With r²SCAN, we obtain for one O atom captured by the Si monovacancy in cobalt disilicide (Fm-3m, no. 225) (O with 1 Si and 2 Co neighbors) a lowest of the three local vibrational mode energies of O (host atoms fixed) of 23 meV, an O vibrational energy ħω (middle of three modes, frozen host lattice) of 70 meV and a highest of the three localised-mode energies of oxygen (frozen host) of 75 meV.